{"formula": "orthorhombic Cd4ZnS4Se (100)", "sg": "Imm2", "case": "thickness t = 8.1 Å", "xc": "HISS+SOC", "E_vac − E_VBM [eV]": 6.7}
{"formula": "monoclinic AcHO2 (100)", "sg": "P21", "case": "thickness t = 8.5 Å", "xc": "optB86b-vdW", "E_vac − E_VBM [eV]": 4.6}
{"formula": "WMoS2Se2", "case": "freestanding sheet", "xc": "r2SCAN", "remark": "doubtful", "E_vac − E_VBM [eV]": 6.1}
{"formula": "trigonal magnesium lead sulfide Mg2PbS3 (11-20)", "sg": "P-3m1", "case": "thickness t = 7.6 Å", "xc": "HSE06", "E_vac − E_VBM [eV]": 5.4}
{"formula": "cubic hafnium nickel germanide HfNiGe (110)", "sg": "F-43m", "case": "thickness t = 8.2 Å", "xc": "HSE03", "E_vac − E_VBM [eV]": 4.0}
{"formula": "trigonal Al3BN2P2 (11-20)", "sg": "P3m1", "case": "thickness t = 6.6 Å", "xc": "r2SCAN", "E_vac − E_VBM [eV]": 5.3}
{"formula": "orthorhombic TiGeTe4", "sg": "Cmc21", "case": "freestanding sheet, 2 ML", "xc": "BEEF-vdW", "E_vac − E_VBM [eV]": 4.8}
{"formula": "Cu2CrSe4", "case": "Ga substituting for Cu in a sheet, 1 in 8", "xc": "HISS", "remark": "doubtful", "E_vac − E_VBM [eV]": 6.0}